First-principles data

U2SnN2 in I4/mmm by r²SCAN -> absolute value of the spin moment μ_S at the U site (SOC included) 1.22 μB, absolute value of the spin moment μ_S at the Sn site (SOC included) 0.13 μB, total m_s (with SOC) 2.82 μB per formula unit
Cd2CoNpO6 in P21/c by r²SCAN+U -> absolute value of the spin moment μ_S at the Co site (SOC included) 2.56 μB, absolute value of the spin moment μ_S at the Np site (SOC included) 1.10 μB, total m_s (with SOC) 3.94 μB per formula unit
Hf3Co4Zn in R-3m by r²SCAN -> absolute value of the spin moment μ_S at the Hf site (SOC included) 0.21 μB, total m_s (with SOC) 2.15 μB per formula unit
Bi2CmO4At in P4/mmm by r²SCAN -> magnitude of the Cm spin magnetic moment with spin-orbit coupling 6.33 μB
Cs2CaPuCl6 in Fm-3m by r²SCAN+rVV10 -> absolute value of the spin moment μ_S at the Pu site (SOC included) 5.22 μB, total m_s (with SOC) 5.86 μB per formula unit
Ba2CoPtO6 in P-3m1 by r²SCAN+U -> absolute value of the spin moment μ_S at the Co site (SOC included) 1.05 μB
TlBaUSe4 in I4mm by r²SCAN+rVV10 -> absolute value of the spin moment μ_S at the U site (SOC included) 1.16 μB
NaAg2NpCl8 in P-1 by r²SCAN+rVV10 -> absolute value of the spin moment μ_S at the Ag site (SOC included) 0.18 μB, absolute value of the spin moment μ_S at the Np site (SOC included) 2.60 μB, total m_s (with SOC) 1.89 μB per formula unit
AgPuBr5 in C2/c by r²SCAN+rVV10 -> absolute value of the spin moment μ_S at the Pu site (SOC included) 3.87 μB, total m_s (with SOC) 3.88 μB per formula unit
Fe6Rh5Ir in Immm by r²SCAN -> absolute value of the spin moment μ_S at the Fe site (SOC included) 3.42 μB, absolute value of the spin moment μ_S at the Rh site (SOC included) 1.11 μB, absolute value of the spin moment μ_S at the Ir site (SOC included) 0.97 μB, total m_s (with SOC) 26.33 μB per formula unit
NiTa3S6 in P6322 by r²SCAN -> absolute value of the spin moment μ_S at the Ni site (SOC included) 1.18 μB
NpRu2Si2 in I4/mmm by r²SCAN -> absolute value of the spin moment μ_S at the Np site (SOC included) 3.43 μB